Calculated properties

Mg3WO6 (R-3), interstitial Mg, in the growth that favours it most
functional: r2SCAN with HSE06 band edges
remark: further charges may be stable
defect formation energy with E_F halfway between the VBM and CBM: 0.06 eV

monoclinic Ge3S2Se (001) surface (No. 11), outermost layer S, subsurface Ge
functional: r2SCAN+rVV10
displacement of surface sulfur atoms away from the middle of the slab: -0.03 angstrom

orthorhombic Hg2MgSe3 (No. 44), interstitial hydrogen
functional: HSE06
(1+/0) donor level above the valence band: 0.97 eV
(1+/0) donor level below the conduction band: 0.00 eV

orthorhombic tin(II) oxide carbodiimide (001) surface (No. 56), outermost layer half a plane of O, subsurface N
functional: r²SCAN
surface energy per unit area: 0.4 J/m²